Simulation summary

Compound; Method; Shear modulus (VRH average) [GPa]; E_Hill [GPa]; Elastic tensor component C11 [GPa]; Elastic tensor component C12 [GPa]; Elastic tensor component C13 [GPa]
O3-NaRhO2; PBEsol; 69.80; 177.6; 283.5; 92.59; 74.85